{"formula": "skutterudite Rh2Ge3Se3", "xc": "DFT (r2SCAN)", "bulk modulus [GPa]": 110}